Relaxed structures from a DFT study of the reaction MoO2Br2* → MoOBr2* + O* on Si-terminated Mo3Si(110) precovered with 7.4 CH3 per nm²

They can include metastable forms and reference structures, such as a clean host or a free molecule. Learned potentials proposed many of the starting structures, and made any amorphous part.

A slab (C10H30Mo48Si24), relaxed in rev-vdW-DF2 with the first 32 atoms held:
112
Lattice="11.9807 0 0 -3.9936 11.2955 0 0 0 22.5" pbc="T T F"
Si 5.99 0 6
Si 9.984 1.412 6
Si 1.997 2.824 6
Si 5.99 4.236 6
Si -1.997 5.648 6
Si 1.997 7.06 6
Si 5.99 8.472 6
Si -1.997 9.884 6
Mo 0.499 0.706 6.865
Mo 3.494 0.706 6.865
Mo -0.499 3.53 6.865
Mo 8.486 3.53 6.865
Mo 4.493 6.354 6.865
Mo 7.488 6.354 6.865
Mo 0.499 9.178 6.865
Mo 3.494 9.178 6.865
Mo 7.987 0.706 7.729
Mo 5.99 2.118 7.729
Mo 3.994 3.53 7.729
Mo 1.997 4.942 7.729
Mo 0 6.354 7.729
Mo -1.997 7.766 7.729
Mo 7.987 9.178 7.729
Mo 5.99 10.589 7.729
Mo 1.498 2.118 8.594
Mo 10.483 2.118 8.594
Mo 6.489 4.942 8.594
Mo 9.485 4.942 8.594
Mo 2.496 7.766 8.594
Mo 5.491 7.766 8.594
Mo -1.498 10.589 8.594
Mo 1.498 10.589 8.594
Si 3.989 1.422 9.436
Si 0.002 4.239 9.422
Si 3.982 5.655 9.431
Si 7.998 7.058 9.436
Si 0.011 8.463 9.431
Si 4.002 9.896 9.425
Si 11.971 0.012 9.454
Si 8.002 2.819 9.454
Mo 6.526 0.763 10.313
Mo 5.473 3.476 10.322
Mo 2.518 3.6 10.337
Mo -1.44 6.398 10.337
Mo -2.541 9.143 10.322
Mo 6.531 9.231 10.313
Mo 9.473 0.689 10.39
Mo 1.437 6.268 10.383
Mo 2.003 0.709 11.115
Mo 0.027 2.16 11.142
Mo 10.014 3.569 11.142
Mo 7.988 4.949 11.115
Mo 5.997 6.36 11.121
Mo 4.003 7.763 11.107
Mo 1.991 9.186 11.107
Mo 0.004 10.598 11.121
Mo 4.421 10.489 11.945
Mo 4.481 2.051 11.986
Mo 7.505 2.225 12.015
Mo 3.574 5.003 11.976
Mo 8.427 7.732 11.985
Mo -0.468 7.861 11.976
Mo 7.583 10.642 12.015
Mo 0.359 4.743 12.227
Si 6.003 0.03 12.815
Si 2.056 2.816 12.817
Si 5.974 4.229 12.838
Si 9.957 5.701 12.817
Si 2.027 7.102 12.753
Si 6.014 8.494 12.815
Si -1.998 9.866 12.838
Si 9.909 1.308 12.908
H 7.891 2.779 14.083
H 7.98 11.197 14.079
C 11.123 0.601 14.285
C 8.835 2.212 14.287
C 0.366 4.754 14.454
H 3.436 1.674 14.58
C 2.536 2.316 14.611
C 9.324 5.986 14.612
H 8.418 6.619 14.58
C 2.177 7.316 14.648
H -0.365 1.491 14.708
H 9.509 2.974 14.712
H -0.252 3.877 14.727
C 5.882 4.58 14.726
C 5.759 8.359 14.715
C -1.635 9.897 14.726
C 1.971 11.041 14.715
H 2.803 8.202 14.819
H 1.349 4.619 14.919
H -0.091 5.634 14.919
H 4.902 5.021 14.974
H 5.275 7.407 14.972
H -0.89 9.122 14.973
H 1.232 10.27 14.974
H 10.506 0.11 15.052
H 8.581 1.464 15.052
H 1.742 1.742 15.114
H 9.049 5.046 15.115
H 6.663 5.279 15.056
H 2.653 6.445 15.124
H 1.198 7.471 15.125
H 5.121 9.182 15.078
H 2.958 10.71 15.076
H -1.24 10.868 15.056
H 5.707 0.679 15.241
H 2.781 3.198 15.22
H -1.908 6.513 15.22
H 6.726 8.424 15.24
H 5.976 3.64 15.294
H -2.552 9.669 15.293
